## Sr2Mn4PbSi3 [Amm2, no. 38]
BEEF-vdW results
net magnetic moment: 0.8 μB/atom

## Co3NiAl6 [Amm2, no. 38], keeping the Ru3NiAl6 lattice
PBEsol results
net magnetic moment: 0.1 μB/atom

## K2MnS2 [Ibam, no. 72], -0.75% axial strain in the [100] direction
r2SCAN results
net magnetic moment: 1.0 μB/atom

## MnC2N2S2 [C2/m, no. 12], up-up-down magnetic order
LDA results
net magnetic moment: 0.2 μB/atom

## CrAl3 [I4/mmm]
r2SCAN-L results
remark: not the ground state
net magnetic moment: 0.6 μB/atom

## RhMn3Ag2 [Pm, no. 6]
r2SCAN results
net magnetic moment: 0.7 μB/atom

## Hf5MoCo4 [P4/mmm, no. 123]
r2SCAN+rVV10 results
net magnetic moment: 0.3 μB/atom

## NpFe2Si2 [I4/mmm, no. 139]
LDA (VWN) results
net magnetic moment: 0.6 μB/atom

## Fe4PtPd2Ni3 [P4mm]
HSE06 results
net magnetic moment: 1.6 μB/atom

## Mn2FePtPd2 [P4mm, no. 99], +3% [110] uniaxial strain, lateral dimensions fixed
PBEsol results
remark: not the ground state
net magnetic moment: 2.0 μB/atom

## Co3Pd4Ni [Pmm2, no. 25]
LDA results
net magnetic moment: 1.0 μB/atom

## Co4AgIr [P4/mmm, no. 123]
PBEsol+SOC results
net magnetic moment: 1.1 μB/atom